DFT results

[HSE06] BaSrCa2O4 (space group Cmmm) (remark: doubtful: the cell and its end members may not have kept one structure): energy of mixing from BaSr3O4 and BaCa3O4 in the Cmmm structure = 45.74 meV/atom